Q: What does r²SCAN+rVV10 give for AlMe3 adsorbed on GaN(10-10), with one NH2 on each top Ga and one H on each top N (molecularly adsorbed at 1.01 per nm²)?
A: The shortest adsorbate–surface Al–N distance is 2.02 Å and the largest change in d(Al–C) from the free to the adsorbed molecule is 0.045 Å.

Q: What does HSE06 on r²SCAN geometries give for an O atom (bonded to 1 In and 2 Ga; 3.79 Å from the defect) at an O vacancy (charge 0; the missing O was bonded to 3 In and 1 Ga; nearest metals Ga at 1.8 Å, In at 2.0 Å, In at 2.3 Å, In at 2.6 Å and Ga at 3.6 Å) in amorphous InGaZnO4 (remark: such values missed their lab check; a learned potential made the glass; it may ionize in a larger cell)?
A: The nuclear quadrupole coupling constant C_Q of ¹⁷O is 5.68 MHz.

Task: estimate the HSE06 at r²SCAN's lattice result for the point defect O_i in β-Ga2O3 (No. 12) (q = 0, 3-coordinate O site, point group C1).
Answer: O-O bond distance at the defect site 1.415 Å

Task: estimate the LC-ωPBE-D3(BJ)/SMD//B3LYP-D4 result for In-As bond breaking by H3PO4(aq) in InAs modeled as an InCl2(H2O)-AsH2 cluster (1 M etchant, 3 more waters treated explicitly, bond from the metal to the incoming group forms first) (remark: this method missed its lab check; the metal has fewer neighbors than in many solids, so may react far more easily than its film; the metal may hold too few waters; ωB97M-V's barriers on metals are below measured ones).
Answer: effective activation Gibbs energy at 25 °C (maximum rise above the lowest preceding minimum, reactants included) 46.8 kJ mol⁻¹ and log10 of the pseudo-first-order Eyring rate constant per bond in s⁻¹ at 25 °C and 1 mol/L etchant 4.6

Task: estimate the RPBE ΔSCF on r²SCAN+rVV10 geometries result for a C atom (in C9H15Pt; bonded to 3 C and Pt) of the adsorbed product of the step Pt(MeCp)Me3 → C9H15Pt* + H* (Pt(MeCp)Me3 dissociates at a C-H bond of the ring's methyl) on p(2×2)-O/Ir(111) (0.25 ML, fcc hollow) (adsorbed at a surface density of 0.98 × 10¹⁴ per cm²) (remark: its lab check passed, but had no case like this; the product may have lower forms).
Answer: binding energy Eb of the carbon 1s level with respect to the Fermi energy after calibration to one experimental line 284.54 eV

Task: estimate the r2SCAN meta-GGA result for an isolated [100] nanowire with a diameter of 1.06 nm, made of WSi2 (No. 139) (21-atom W7Si14 repeat unit).
Answer: bond deficit of the ideal cut normalised to the bulk bond count (r_cut = 3.13 Å) 25 % and fraction of undercoordinated atoms in the ideal bulk-cut structure 62 %

Q: What does r²SCAN-D4/SMD//B3LYP-D4 give for Si-N bond breaking by H3PO4(aq) in SiCN modeled as a Si(NH2)3-NHCH3 cluster (3 additional explicit water molecules, 1 M etchant, associative mechanism) (remark: this method missed its lab check)?
A: The Gibbs energy of the third reaction intermediate (adduct) minus the summed Gibbs energies of the individual reactants at 25 °C is -91.0 kJ mol⁻¹, the G(TS4) − G(separated reactants) for Si-N cleavage at 25 °C is -49.9 kJ mol⁻¹ and the relative Gibbs energy of the post-reaction complex (25 °C, separated reactants as zero) is -159.1 kJ mol⁻¹.

Task: estimate the r2SCAN meta-GGA result for W (No. 223).
Answer: length of lattice vector a 5.061 Å
Experimentally, it has a = 5.049 Å (β, A15, 293 K).

Task: estimate the ωB97M-V//ωB97X-D3(BJ) result for the gas-phase ligand exchange Ni(acac)2 + BH3 → NiH(acac) + BH2OC(CH3)(CHC(CH3)(O)) (acac: acetylacetonate) (remark: not checked against measurements; a ground state's spin is unsure).
Answer: H(TS) − H(separated reactants) at 298 K for triplet step 2 of 2 28.1 kJ mol⁻¹

Task: estimate the ωB97M-V//PBE0-D3(BJ) result for gaseous Mo(N(CH3)2)4.
Answer: ground-state spin multiplicity (2S+1) 1

Task: estimate the RPBE//r²SCAN+rVV10 result for the reaction OH(surface) + HCl(g) → Cl(surface) + H2O(g) on rearranged form of amorphous Al2O3 with OH, after replacing 0.9 OH per nm² by Cl (1.11 nm² cell) (remark: not checked against measurements; one patch of a glass that a learned potential made).
Answer: coverage-averaged reaction energy, 0 → this coverage -0.31 eV

Q: What does HSE06 hybrid DFT give for the point defect S_N in beta-Si3N4 (charge -2, spin 1/2, on the N site with 3 Si at a mean 1.74 Å, about C1 symmetry, nucleus: Si with 3 N at 1.77 to 1.85 Å and 1 Si at 2.44 Å, 3.03 Å from the atom with the most spin) (remark: this charge is never the stable one; the isotropic part lacks core polarization)?
A: The isotropic HFCC of ²⁹Si is -22.4 MHz and the anisotropic ²⁹Si hyperfine constant b (A∥ = a + 2b) is -10.9 MHz.

Q: What does LAK on r²SCAN+rVV10 geometries give for W-site-doped 2H-WS2 (P63/mmc) with an atomic ratio V/(W + V) of 4.17% (7.7×10²⁰ cm⁻³) (layered bulk crystal, periodic neutral dopants, pristine r2SCAN+rVV10 cell, no SOC) (remark: the same calculation in HSE06 missed its lab check)?
A: The computed dopant-induced band-gap change ΔEg between host-derived band edges is -0.061 eV.

Task: estimate the PBEsol + dilute-defect thermodynamics result for Al2Ti (No. 65) (off-stoichiometric with 0.2 at% extra Al, axes chosen so that a < b) (remark: the same calculation in r2SCAN missed its lab check on diffusion in compounds; a lower path may exist).
Answer: effective diffusion activation energy parallel to b at 300 °C, divacancy mechanism, including formation and migration terms 4.14 eV and effective activation energy for diffusion via Ti interstitials along the b axis at 300 °C (formation + migration) 6.78 eV

Task: estimate the optB88-vdW//r²SCAN+rVV10 result for the reaction HfCp(NMe2)3 → C11H22HfN3* + H* (by C-H scission; HfCp(NMe2)3 = (cyclopentadienyl)tris(dimethylamido)hafnium) at a full inhibitor layer of benzotriazole (bound by benzotriazole → C6H4N3* + ½ H2; 4.7 per nm²), less one molecule per cell, on clean Cu(111) surface (A = 1.48 nm² per cell) (remark: not checked against measurements; a product has no bond to the surface, and might desorb; the inhibitors move aside, over an unknown barrier).
Answer: final-state energy with products adsorbed, relative to reactants at infinite separation -0.40 eV

Task: estimate the r2SCAN meta-GGA result for TaBe12 (No. 139) (relaxed using the r2SCAN functional).
Answer: ρ₀λ product along a (constant mean free path approximation) 19.8 ×10⁻¹⁶ Ω m², product of bulk resistivity and electron mean free path for current along c, with constant mean free path 11.1 ×10⁻¹⁶ Ω m² and ρλ (constant λ, from direction-averaged σ) 15.7 ×10⁻¹⁶ Ω m²

Task: estimate the harmonic transition-state theory on rev-vdW-DF2 result for the dissociation of adsorbed SiF2I2 into adsorbed SiF2I and adsorbed I on the Si-terminated (021) surface of C49-TiSi2 (indexed with a < c < b) (remark: this method missed its lab check on barriers; a pose with a barely broken bond is lower).
Answer: log10 of the reverse rate constant in s⁻¹ at 300 °C, per site at unit coverages -0.6

Q: What does r2SCAN meta-GGA give for the point defect Ag_i in 4H-SiC (net spin moment: 0 μB for charge +1, 1 μB for charge 0) (remark: one charge is never the lowest (negative U))?
A: The total mass-weighted distortion ΔQ (+1/0) is 8.49 amu^½ Å and the largest atom displacement on changing charge state, +1/0 is 0.77 Å.

Q: What does rev-vdW-DF2//r²SCAN+rVV10 give for Mo(C6H6)2 adsorbed on Si(100)-(2×1), with one H on each dimer atom (1.18 nm² cell) (remark: not checked against measurements; a structure isn't fully relaxed)?
A: The molecular adsorption energy (negative if bound) is -0.57 eV.

Task: estimate the transition-state theory with Eckart tunneling on PW6B95-D3(BJ)//ωB97X-D3(BJ) result for the gas-phase abstraction PtCl2(CO)2 + SiH3 → PtCl(CO)2 + SiH3Cl (remark: not checked against measurements; in ωB97M-V at 300 °C it's limited by collisions, so only an upper bound; overstated, as the saddle lies below the reactants; strong spin-orbit coupling is left out).
Answer: log₁₀ of the second-order rate constant (cm³ molecule⁻¹ s⁻¹) in the infinite-pressure limit at 100 °C -9.4, log₁₀ of the second-order rate constant (cm³ molecule⁻¹ s⁻¹) in the infinite-pressure limit at 200 °C -9.3, log₁₀ of the second-order rate constant (cm³ molecule⁻¹ s⁻¹) in the infinite-pressure limit at 300 °C -9.3 and log₁₀ of the second-order rate constant (cm³ molecule⁻¹ s⁻¹) in the infinite-pressure limit at 400 °C -9.4

Q: What does r²SCAN with half a core hole give for an O atom (neighbours In at 2.17 Å (which has 4 O), In at 2.20 Å (6 O), In at 2.21 Å (5 O), In at 2.42 Å (5 O); 2.63 Å from the defect) at an O vacancy (charge 0; the missing O was bonded to 3 In; nearest metals In at 1.8 Å, In at 2.2 Å, In at 2.3 Å, In at 2.8 Å and Ga at 3.8 Å) in amorphous In-Ga-O with In:Ga = 3:1 (broadened by 1 eV, energy scale aligned to the experimental peak of ZnO) (remark: such values missed their lab check; a learned potential made the glass)?
A: The photon energy at which the O K-edge absorption cross section first reaches 0.25 Mb is 530.57 eV, the O K-edge XAS intensity-weighted average energy (IWAE, 528–548 eV) is 537.70 eV, the O K-edge XANES peak energy (peak 1 of 4) is 532.9 eV, the energy position of oxygen K-edge XANES peak 2 of 4 is 534.8 eV, the O K-edge photoabsorption peak location (no. 3 of 4) is 538.0 eV and the O K-edge XANES peak energy (peak 4 of 4) is 544.3 eV.

Q: What does ωB97M-V//PBE0-D3(BJ) give for the gas-phase reaction AlH2(NEtMe) → AlH + HNEtMe (remark: not checked against measurements)?
A: The ΔH(298 K) of reaction is 205.2 kJ mol⁻¹, the ΔrG (298 K, 1 bar) is 163 kJ mol⁻¹, the ΔrG (500 K, 1 bar) is 134 kJ mol⁻¹ and the ΔrG (700 K, 1 bar) is 107 kJ mol⁻¹.

Task: estimate the LAK ΔSCF on r²SCAN geometries result for an O atom (of a hydroxyl; neighbours Zn at 2.02 Å (which has 4 O), In at 2.25 Å (5 O), In at 2.40 Å (5 O); H at 0.992 Å; 0.99 Å from the defect) at interstitial H (charge +1; as a hydroxyl; nearest metals Zn at 2.5 Å, In at 2.6 Å, Ga at 2.6 Å, In at 2.7 Å and In at 3.0 Å) in a-InGaZnO (In:Ga:Zn = 4:1:1) (remark: a learned potential made the glass; without the cell's charged background, about 0.2 eV higher per unit of positive charge).
Answer: XPS chemical shift ΔEb of the O 1s level relative to its mean in the defect-free film 1.60 eV

Task: estimate the r²SCAN-D4//ωB97X-D3(BJ) result for the gas-phase dissociative ionization e⁻ + (SiMe2OMe)2O → CH3Si(O)(CH3)OSi(CH3)2OCH3 + CH3⁺ + 2 e⁻ (parent molecule: 1,3-dimethoxytetramethyldisiloxane) (remark: not checked against measurements).
Answer: thermodynamic energy threshold E_thr at 0 K 13.77 eV